* PtRu in R-3m, (11-20) surface, 5.4 Å thick: LDA density of states within about 0.2 eV of the Fermi energy 1.620 states/eV per atom
* LiTlCl4 in C2/m, sheet, 1 layer: HISS CBM effective mass 0.61 m0
* GdCuO3 in Pnma, (100) surface, 12.5 Å film: HSE06 net magnetization 1.40 μB/atom
* Zn2MgSe3 in I-4m2, (100) surface, 6.1 Å thick: PBEsol electron affinity (EA) 3.68 eV
* Ag3Co4Ir in P3m1: BLYP density of states within about 0.2 eV of the Fermi energy 0.798 states/eV per atom, spin polarisation in the vicinity of the Fermi level -35.88 %, maximum atom-resolved spin moment 1.713 Bohr magnetons
* B5N2P2As in I-4m2: HISS calculated largest spacing between adjacent energy levels near the Fermi level 1.566 eV, calculated E_LUMO − E_HOMO 1.566 eV
* WZr2Ge2 in P4/mbm, (100) surface, 6.8 Å thick: TASK WF 3.64 eV
* Ba6Sr2Pd in Fm-3m, neutral Sr vacancy, 36-atom cell: PBEsol (remark: doubtful) cell spin magnetic moment 0.361 Bohr magnetons, maximum atom-resolved spin moment 0.008 Bohr magnetons
* CoYGe in P4/nmm, neutral cobalt-on-yttrium antisite, 24 atoms/cell: HSE06 density of states within about 0.4 eV of the Fermi energy 0.304 states/eV per atom, spin polarisation in the vicinity of the Fermi level -14.65 %, cell spin magnetic moment 15.22 Bohr magnetons, maximum atom-resolved spin moment 2.047 Bohr magnetons
* Ni2PtCo3FeMn in P2/m: PET-OMat-S (machine-learned potential) incompressibility 177 GPa
* SnGa2La5 in I4/mcm, neutral hydrogen at an interstitial site, 32 atoms/cell: r²SCAN maximum atomic displacement in the host lattice 0.262 angstrom
* GaZn5Mn2 in Pbam, neutral hydrogen at an interstitial site, 32-atom cell, μi = μi(pure element): PET-OMat-S (machine-learned potential) defect formation enthalpy ΔHf 0.60 eV